DFT results

According to TPSS, ordered LiCl0.5Br0.5(110) surface in P4/mmm (21.4 Å film) has a calculated smallest valence-to-conduction band gap at the same k-point of 5.625 eV.
At the LDA level, Zr3GeSi2N8 in Pm (remark: doubtful: it includes the strain energy of another functional's geometry) shows an E_form of -1.2 eV atom⁻¹.
At the WC level, TiVCo2Si2 in P2_1/m (remark: doubtful: it includes the strain energy of another functional's geometry) shows an E_form of -0.8 eV atom⁻¹.
At the r2SCAN+D3(BJ) level, ordered GaTe0.25Se0.375S0.375 in P3m1 shows a calculated maximum gap around the Fermi energy of 0.573 eV and a calculated energy of the lowest unoccupied state relative to the highest occupied state of 0.573 eV.
At the PBE level, YSc2In2N5 in C2/m shows a lattice parameter a of 10.82 Å, a b-axis length of 3.324 Å, a length of lattice vector c of 8.117 Å, a D_calc of 6.213 g/cc, a ⟨dNN⟩ of 2.288 Å and a conventional unit cell angle β of 118.9 °.
According to PBE, ordered Mg0.5Zn0.5Te0.125Se0.875 in Pm has a mean atomic volume of 26 Å^3/atom.
At the PBEsol level, Hf2N2O(100) surface in C2/m (11.1 Å film) shows a surface energy σ of 1.7 J m-2.
According to PBE+D3(BJ), the (100) surface of Cd2MgSe3 in I-4m2 (10.7 Å film) has an E_vac − E_VBM of 5.8 eV.
According to HSE06@PBE, rutile magnesium fluoride(100) surface in P4_2/mnm (9.3 Å film) has an E_vac − E_VBM of 11.4 eV.
According to PBE, CuAlSnO4 in Imma (remark: doubtful) has a near-Fermi-level density of states (DOS, window half-width ≈ 0.4 eV) of 0.236 states/eV per atom and a spin polarization ratio near the Fermi energy of -39.98 %.
At the PBE level, NbMoCr2N2(110) surface in P4mm (6.4 Å film) (remark: doubtful) shows a ⟨dNN⟩ of 1.996 Å, a vertical distance between the film's topmost and bottommost nuclei of 4.667 Å and a minimum nearest-neighbour distance of 1.903 Å.
According to PET-OMat-S (machine-learned potential), ordered Sc0.5Ga0.5N(11-20) surface in P3m1 (8.4 Å film) has a surface energy σ of 1.3 J m-2.
At the PBE+D4 level, ordered Cd0.5Zn0.5Te(11-20) surface in P3m1 (6.6 Å film) shows an E_vac − E_VBM of 5.5 eV.
According to PET-MAD-S 1.6 (machine-learned potential), TiMo(100) surface in Cmmm (9.5 Å film) has a surface energy σ of 2.7 J m-2.
At the PBEsol level, the (100) facet of erbium tantalate (ErTaO4) in I-4m2 (4.0 Å film) shows a surface energy σ of 0.6 J m-2.
According to PBEsol, boron-site carbon (C_B) in hexagonal rhenium diboride (1 in 16) (remark: doubtful) has a ΔE_sub of 1.6 eV.